First-principles data

O-covered Mo(110) (0.50 ML, threefold sites, 2×1), N atom (in H3N2; bonded to H and N, and to 2 Mo of the surface) of the adsorbed product of the step N2H4 → NHNH2* + H* (N2H4 dissociates at a bond to H), areal coverage of 0.89 per square nanometer | r²SCAN ΔSCF on r²SCAN+rVV10 geometries (remark: not checked against measurements; the product may have lower forms) | E_B(N 1s) + Φ(adsorbate-free surface) − E_B(N 1s, N bonded to 2 H and N in N2H4 gas): -1.67 eV | N 1s BE shift due to initial-state effects (reference: N attached to 2 H and one other N in an isolated N2H4 molecule, after addition of the work function of the surface without adsorbate): 2.31 eV | core-hole relaxation part of the work-function-corrected ΔE_B(N 1s) w.r.t. N attached to 2 H and N in gas-phase N2H4 (adsorbate-free surface's φ added): -3.98 eV
InAs in F-43m, Frank partial of interstitial type, Burgers vector 1/3⟨111⟩, line along ⟨110⟩, fault plane (111), lowest core structure found, dipole array with cores 22 Å apart | r²SCAN (remark: not checked against measurements; the cell has little or no gap, so it may not be converged) | minimum In-As bond length at the In core: 2.57 Å | max. In-As bond length, In core: 2.86 Å | smallest In-In bond distance at the In core: 2.83 Å | largest In–In bond distance at the In core: 2.90 Å
wurtzite GaN in P63mc, Sr on Ga's site, net spin 1 μB at charge 0 and 0 μB at charge -1 | DD-r²SCAN | charge-state transition level (0/-1) referenced to the VBM: 1.05 eV | charge-state transition level (0/-1) under the CBM: 2.64 eV
LaCl3 bulk in P63/m, etch reaction LaCl3(s) + 2 CH4(g) → LaCl(CH3)2(g) + 2 HCl(g) | HSE06-D3(BJ)//r²SCAN+rVV10 (remark: only r2SCAN+rVV10 has a lab check's verdict) | overall reaction energy per removed atom: 9.11 eV
Si(100)-(2×1), with one F on each dimer atom, etch step (*Ge)2SiF2 → the surface without it + SiF2(g) (SiF2 leaving; once the site has reacted with 1 F2; Ge in place of three of the site's Si neighbours), 1.18 nm² cell | r²SCAN+rVV10 (remark: this method missed its lab check on barriers; a lower path may exist; no saddle was found) | activation energy: 2.98 eV | effective activation energy E_a,eff (largest uphill climb from any state to a later one, desorption included): 2.98 eV
dehydrated amorphous SiO2 with strained, exposed Si sites and 1.4 free OH/nm², Cl atom (bonded to Zr; one of 4 alike) of intact adsorbed ZrCl4, areal coverage of 0.69 per square nanometer | r²SCAN+rVV10 (remark: one small patch, and a learned potential made the glass; the surface is metastable, as it has a lower form; at best metastable, as a reacted form is lower) | Cl–Zr bond length: 2.39 Å | height relative to the topmost heavy atom of the surface before adsorption: 0.8 Å
amorphous WO3 surface bearing 4.1 OH groups per square nanometer, a model of the native oxide on W metal, reaction O-H* + Ru(EtCp)2 → O-Ru(EtCp)* + EtCpH (Ru(EtCp)2 = bis(ethylcyclopentadienyl)ruthenium) at a full inhibitor layer of butylphosphonic acid (bound by BuPO3H2 + OH* → PC4H10O3* + H2O; 1.4 per nm²), supercell area 1.46 nm², p_gas = 10 Pa | transition-state theory on HSE06-D3(BJ)//r²SCAN+rVV10 (remark: not checked against measurements; an upper limit; from a constrained structure, not a true saddle; its electronic state is in doubt; one patch of a glass that a learned potential made; with estimated vibrations) | Arrhenius activation energy E_a with the adsorbed state as initial state, T = 250 °C: 1.46 eV | log10 of the surface reaction rate constant relative to the adsorbed state, k in s⁻¹, T = 250 °C: -0.9
the aqueous cleavage of the Si-H bond of Si(GeH3)2F-H (a cluster model of SiGe) by water, 3 further explicit waters, in pure water, associative path | ωB97M-V/SMD//B3LYP-D4 (remark: this method missed its lab check) | relative electronic energy of the pre-reactive complex (separated reactants set to zero): -28.6 kJ/mol | ΔE_elec of TS1 (Si–O formation, 2 H transfers) vs. separated reactants: 19.8 kJ/mol | relative electronic energy of the adduct intermediate (separated reactants set to zero): 17.8 kJ/mol | electronic energy change from the separated reactants to the second transition state, in which the Si–H bond is cleaved and H is transferred: 42.6 kJ/mol | electronic energy of the post-reactive complex measured from the reactants at infinite separation: -81.9 kJ/mol